1. Ti2NAs in P63/mmc, No. 194, neutral N vacancy defect (Vac_{N}), 32-atom supercell, elemental reference states: HSE06 (remark: doubtful: it includes the strain energy of another functional's geometry) defect formation energy 4.36 eV
2. PbCd3Se3Te in Pmm2, No. 25, neutral Se vacancy defect (Vac_{Se}) (next to 3 Cd and 1 Pb), 32-atom supercell, elemental reference states: PBEsol defect formation energy 2.25 eV
3. intermetallic IrRh in R-3m, No. 166, neutral C interstitial defect (C_{i}), 32-atom supercell, Rh-rich conditions: r²SCAN+D3(BJ)-ATM (remark: doubtful) defect formation energy 1.72 eV
4. La3Co2In4 in P3, neutral In-on-Co antisite (9-fold site), 27-atom cell, from the pure elements: HSE06 (remark: doubtful: it includes the strain energy of another functional's geometry) defect formation energy -0.41 eV
5. Sc6RuCo in I4/mmm, neutral Sc vacancy (4-fold site), 32-atom cell, from the pure elements: PBEsol defect formation energy 2.44 eV
6. intermetallic Mg4AlSn in P4/mmm, No. 123, neutral H interstitial defect (H_{i}), 24-atom supercell, elemental reference states: r2SCAN defect formation energy -0.01 eV
7. Ge3Sb2SeTe5 in Cm, No. 8, neutral Ge vacancy defect (Vac_{Ge}) (site 1 of 3), 33-atom supercell, elemental reference states: r2SCAN (remark: doubtful: it includes the strain energy of another functional's geometry) defect formation energy 0.07 eV
8. Ga4Al3Sb7 (gallium aluminum antimonide) in R3, No. 146, neutral Al-on-Sb antisite defect (Al_{Sb}) (next to 1 Al and 3 Ga), 28-atom supercell, elemental reference states: r2SCAN defect formation energy 2.16 eV
9. intermetallic Y3Au2Al in P4/mmm, No. 123, neutral B interstitial defect (B_{i}), 24-atom supercell, elemental reference states: TM (remark: doubtful: it includes the strain energy of another functional's geometry) defect formation energy 0.73 eV
10. MoNiB2 (molybdenum nickel boride) in Pnma, No. 62, neutral Ni-on-Mo antisite defect (Ni_{Mo}), 32-atom supercell, elemental reference states: HSE06 (remark: doubtful: it includes the strain energy of another functional's geometry) defect formation energy 2.23 eV
11. ordered Cd0.75Zn0.25S in Amm2, No. 38, neutral Cd vacancy defect (Vac_{Cd}) (site 1 of 2), 32-atom supercell, elemental reference states: AM05 (remark: doubtful: it includes the strain energy of another functional's geometry) defect formation energy 3.92 eV
12. intermetallic PtAu in P4/nmm, No. 129, neutral Au-on-Pt antisite defect (Au_{Pt}), 36-atom supercell, Au-rich conditions: MS-PBEl (remark: doubtful: it includes the strain energy of another functional's geometry) defect formation energy 0.08 eV
13. intermetallic NiCu3Al6 in P3m1, No. 156, neutral Al vacancy defect (Vac_{Al}) (site 1 of 6), 30-atom supercell, elemental reference states: PBEsol defect formation energy 1.32 eV
14. intermetallic Be12W in I4/mmm, No. 139, neutral W vacancy defect (Vac_{W}), 52-atom supercell, Be-rich conditions: HSE06 (remark: doubtful: it includes the strain energy of another functional's geometry) defect formation energy 1.78 eV
15. intermetallic LaNi4Au in P-6m2, No. 187, neutral Ni vacancy defect (Vac_{Ni}) (8-fold site), 36-atom supercell, elemental reference states: PET-OMat-S (machine-learned potential) defect formation energy 1.07 eV
16. Sb2SSeTe, neutral S vacancy defect (Vac_{S}) (site 1 of 2) in a sheet, 20-atom supercell, elemental reference states: PBEsol defect formation energy 1.68 eV
17. Mo2Ir3B5 (molybdenum iridium boride) in Imm2, No. 44, neutral Ir vacancy defect (Vac_{Ir}) (4-fold site), 50-atom supercell, elemental reference states: HSE06 (remark: doubtful: it includes the strain energy of another functional's geometry) defect formation energy 4.02 eV
18. intermetallic RuRh3 in Pm-3m, No. 221, neutral Ru vacancy defect (Vac_{Ru}), 32-atom supercell, Rh-rich conditions: vdW-DF-cx (remark: doubtful: it includes the strain energy of another functional's geometry) defect formation energy 1.65 eV
19. CuSn2S4 in Fd-3m, neutral S vacancy, 28-atom cell, from the pure elements: vdW-DF2 (remark: doubtful: it includes the strain energy of another functional's geometry) defect formation energy 0.45 eV
20. La2AgZn4Ge3 (lanthanum silver zinc germanide) in P-4m2, No. 115, neutral Zn-on-La antisite defect (Zn_{La}), 30-atom supercell, elemental reference states: PBEsol defect formation energy 3.50 eV
21. TiNb3C2N2 in R3m, No. 160, neutral N vacancy defect (Vac_{N}) (next to 3 Nb and 3 Ti), 32-atom supercell, elemental reference states: PBEsol defect formation energy 1.99 eV
22. intermetallic ScZr7 in Immm, No. 71, neutral Zr vacancy defect (Vac_{Zr}) (next to 2 Sc and 9 Zr), 24-atom supercell, Zr-rich conditions: PBEsol defect formation energy 1.71 eV
23. intermetallic Y2AgGa9 in P4/mmm, No. 123, neutral Ga vacancy defect (Vac_{Ga}) (site 2 of 4), 24-atom supercell, elemental reference states: r²SCAN+rVV10+SOC (remark: doubtful: it includes the strain energy of another functional's geometry) defect formation energy 1.07 eV
24. Ti2CoNi2Si10 (titanium cobalt nickel silicide) in R-3m, No. 166, neutral Ti-on-Si antisite defect (Ti_{Si}) (next to 1 Ni, 3 Si and 3 Ti), 45-atom supercell, elemental reference states: r2SCAN defect formation energy 1.22 eV